Calculated properties

When the Cl-decorated O vacancy close to the interface of HfO2 on Si(001) (a-HfO2, 0.3 Å from interface 1 = upper Si(001) surface in contact with HfO2) is calculated with HISS (remark: one site in one model; the defect moves or rebonds away from this site; a nearby site is lower; includes a wider rearrangement of the stack; not checked against measurements), the passivation energy relative to Cl2 molecules (negative if exothermic) with the Fermi level at Si midgap is -2.69 eV and the reaction energy for passivation by HCl with release of 1/2 H2 (E_F at Si mid-gap, negative = exothermic) is -1.67 eV.
When an S vacancy with added Cl near the interface of amorphous SiO2 on monolayer MoS2 (located in the single layer of MoS2, 1.5 Å off interface #1) is calculated with HISS (remark: one site in one model; not checked against measurements), the passivation reaction energy (negative = exothermic) with Cl2 molecules as the reservoir, E_F at mid-gap of monolayer MoS2 is -2.23 eV and the passivation reaction energy (negative if exothermic) from HCl, releasing 1/2 H2 (Fermi level at mid-gap of monolayer MoS2) is -1.21 eV.
When a Si dangling bond (backed by two Si and one Ge) with added Cl near the interface of HfO2/SiO2 on Si0.5Ge0.5(001) strained to Si (depth 0.6 Å in Si0.5Ge0.5 from interface 1, upper Si0.5Ge0.5(001)/SiO2 interface) is calculated with HISS (remark: one site in one model; the site was built around H, so may be tight; a lower structure may be missing; not checked against measurements), the passivation energy referenced to molecular Cl2 (negative = exothermic, E_F at mid-gap of Si0.5Ge0.5) is -2.86 eV and the ΔE_r of passivation by HCl releasing 1/2 H2 (ΔE_r < 0 exothermic), E_F = midgap of Si0.5Ge0.5 is -1.84 eV.